cyclo-C(CC)CCCCHCH_ads at the Ru(10-11) surface was studied in rev-vdW-DF2, where its shortest interfacial C–Ru bond, adsorbate C to surface Ru equals 1.97 Å and its max. C-C bond length (adsorbate) equals 1.49 Å.